First-principles data

formula & space group & system & theory & remark & result \\
\hline
alpha-quartz SiO2 & P3221 & hafnium substitutional on silicon neighboring a sulfur substitutional on oxygen (Hf_Si–S_O) & PBE0 & - & trap level E_t − E_v (+1/0) 2.53 eV \\
CuInHfS4 & Imma & interstitial H & r2SCAN with HSE06 band edges & - & trap level E_t − E_v (+1/-1) 1.15 eV; trap depth E_c − E_t (+1/-1) 0.15 eV \\
CaHfTi2O7 & P-1 & hafnium on the calcium site (Hf_Ca), site 2i at 0.25 0.5 0.5 & HSE06 & further charges may be stable & trap level E_t − E_v (+2/+1) 3.79 eV; trap depth E_c − E_t (+2/+1) 0.85 eV \\
BiInTeS2 & P21/m & bismuth on the indium site (Bi_In) & r2SCAN+rVV10 with HSE06 band edges & further charges may be stable & trap level E_t − E_v (+2/0) 0.64 eV; trap depth E_c − E_t (+2/0) 0.97 eV \\
Ruddlesden-Popper SrLa2Al2O7 & - & magnesium substitutional on lanthanum (Mg_La) & r2SCAN with HSE06 band edges & further charges may be stable & trap level E_t − E_v (0/-1) 0.77 eV; trap depth E_c − E_t (0/-1) 3.60 eV \\
ScGa3N4 & Cm & interstitial nitrogen (N_i) & HSE06 & - & trap level E_t − E_v (0/-1) 2.04 eV; trap depth E_c − E_t (0/-1) 1.35 eV \\
A-La2O3 & - & carbon substitutional on oxygen (C_O), site 1a at 0 0 0 & DD-RSH-CAM & further charges may be stable & trap level E_t − E_v (-1/-2) 4.46 eV; trap depth E_c − E_t (-1/-2) 1.86 eV \\
CaBiO(CO3)F & Pcca & F vacancy & HSE06 & The perfect crystal gains by a distortion that a defect or a carrier set off in another calculation, so it is probably unstable at 0 K, and these numbers are for the undistorted form & trap level E_t − E_v (+1/0) 4.04 eV; trap depth E_c − E_t (+1/0) 0.00 eV \\
SrZr4(AsO4)6 & R-3 & Li on Sr's site & r2SCAN with HSE06 band edges & - & trap level E_t − E_v (0/-1) 1.53 eV; trap depth E_c − E_t (0/-1) 4.87 eV \\
orthorhombic GeS & - & interstitial germanium (Ge_i) & DD-RSH-CAM & further charges may be stable & trap level E_t − E_v (+4/+2) 0.12 eV; trap depth E_c − E_t (+4/+2) 1.53 eV; trap level E_t − E_v (+2/0) 0.73 eV; trap depth E_c − E_t (+2/0) 0.92 eV \\
Ga3AlN4 & Pm & carbon substitutional on nitrogen (C_N), site 1a at 0.88 0 0.67 & HSE06 & - & trap level E_t − E_v (+1/0) 0.39 eV; trap depth E_c − E_t (+1/0) 3.33 eV; trap level E_t − E_v (0/-1) 1.06 eV; trap depth E_c − E_t (0/-1) 2.65 eV \\
Cu2CdSnTe4 & I-42m & N on Te's site & DD-RSH-CAM & - & trap level E_t − E_v (0/-1) 0.04 eV; trap depth E_c − E_t (0/-1) 0.82 eV \\